DFT results

m-HfO<sub>2</sub>(001) on a-SiO<sub>2</sub>, interstitial H (charge +1; 1.5 Å into the amorphous SiO2 from the interface; nearest its centre are H at 0.0 Å, O at 1.0 Å and O at 2.1 Å) in a stack by PBEsol on HSE06 geometries (remark: atoms' shifts narrowly missed their lab check; one small model of the interface) -> defect-induced initial-state O 1s core-level shift for one atom 1.0 Å from the defect center 1.80 eV, defect-induced initial-state O 1s core-level shift for one atom 2.1 Å from the defect center 0.48 eV, defect-induced initial-state Si 2p core-level shift for one atom 2.3 Å from the defect center 1.24 eV, defect-induced initial-state Hf 4f core-level shift for one atom 2.8 Å from the defect center 0.78 eV, defect-induced initial-state O 1s core-level shift for one atom 3.0 Å from the defect center 0.38 eV, defect-induced initial-state O 1s core-level shift for one atom 3.1 Å from the defect center 0.39 eV
HfO2/SiO2 on Si(001) (model 2), Si dangling bond (backed by three Si) (charge -1; 0.4 Å into the Si from the Si/SiO2 interface at the channel's upper face; nearest its centre are Si at 0.0 Å, Si at 2.3 Å and Si at 2.4 Å) in a stack by PBEsol on HSE06 geometries (remark: atoms' shifts narrowly missed their lab check; one small model of the interface) -> defect-induced initial-state O 1s core-level shift for one atom 4.3 Å from the defect center -0.01 eV
amorphous Al<sub>2</sub>O<sub>3</sub> film on amorphous SiO<sub>2</sub>, O vacancy (charge +2; 1.7 Å into the amorphous SiO2 from the interface; nearest its centre are O at 2.6 Å, O at 2.6 Å and Si at 2.8 Å) in a stack by PBEsol on HSE06 geometries (remark: atoms' shifts narrowly missed their lab check; one small model of the interface; atoms move off their sites; not converged with the cell's size) -> defect-induced ΔE<sub>B</sub>(O 1s) (initial state, one atom 2.6 Å from the defect center, lower of 2 distinct values there) 0.70 eV, defect-induced O 1s BE shift without final-state effects (one atom 2.6 Å from the defect center, higher signed value of the 2 site types there) 1.75 eV, defect-induced initial-state Si 2p core-level shift for one atom 2.8 Å from the defect center 1.45 eV, initial-state contribution to the defect-induced O 1s binding-energy shift ΔE<sub>B</sub> of an individual atom 2.8 Å from the defect center (algebraically 3rd highest of 3 distinct shifts at that distance) 0.37 eV, initial-state O 1s core-level shift (CLS) in binding energy due to the defect for a single atom at 2.8 Å from its centre (2nd highest in value of 3 inequivalent sites there) 1.21 eV, defect-induced initial-state O 1s binding-energy shift for one atom 2.8 Å from the defect center (highest value among 3 site types at that distance) 1.38 eV
Si(111)–SiO<sub>2</sub> interface, Si dangling bond (backed by three O) (charge +1; 4.5 Å into the amorphous SiO2 from the interface; nearest its centre are Si at 0.0 Å, O at 1.6 Å and O at 1.6 Å) in a stack by PBEsol on HSE06 geometries (remark: atoms' shifts narrowly missed their lab check; one small model of the interface) -> defect-induced O 1s BE shift without final-state effects (mean of 2 atoms 3.2 Å from the defect center) 0.96 eV, defect-induced ΔE<sub>B</sub>(O 1s) (initial state, one atom 3.3 Å from the defect center, lower of 2 distinct values there) 0.59 eV, average initial-state O 1s BE shift due to the defect for the 2 atoms in the higher-valued of 2 groups 3.3 Å from its center 1.06 eV, defect-induced initial-state O 1s core-level shift for one atom 3.7 Å from the defect center 0.88 eV, defect-induced initial-state Si 2p core-level shift for one atom 3.8 Å from the defect center 0.84 eV, defect-induced initial-state O 1s core-level shift for one atom 3.9 Å from the defect center 0.72 eV